In2N3Sc [No. 164], Mg atom occupying a Sc lattice site (Mg_Sc), site fraction 1/4 by r²SCAN -> theoretical largest E_g near the Fermi energy 1.642 eV, theoretical energy gap between occupied and unoccupied states 0.000 eV
InN6Sc2Y3 [No. 8], P atom occupying a N lattice site (P_N) (next to 2 In, 3 Sc and 1 Y), site fraction 1/12 by LDA (remark: doubtful: it includes the strain energy of another functional's geometry) -> substitution energy E_sub 2.93 eV
BaSe4TiZn [No. 125] by HSE -> cell parameter a 8.295 Å, unit cell dimension c 6.116 Å, density ρ 4.470 g/cm^3, avg. NN distance r_NN 2.550 Å, closest atom–atom distance 2.387 Å
Cs2SiH6 [P-3m1], (11-20) surface, 11.5 Å film by GGA-PBEsol -> surface energy σ 0.33 J/m^2
juangodoyite C2CuNa2O6 by HSE (remark: doubtful) -> theoretical largest E_g near the Fermi energy 3.740 eV
InNOZn [No. 26], neutral vacant O site (Va_O), 32-atom supercell, referenced to the pure elements by HSE (remark: doubtful: it includes the strain energy of another functional's geometry) -> ΔE_f 3.72 eV
(010) Al2CuGaIr2Ti3 surface [No. 38], film thickness 18.6 Å by GGA-PBEsol -> surface energy σ 2.60 J/m^2
ordered LiCl0.5Br0.5 [No. 115], S atom occupying a Br lattice site (S_Br), site fraction 1/8 by r²SCAN -> net μ_spin per cell 0.999 Bohr magnetons, largest single-site spin moment (m_max) 0.492 Bohr magnetons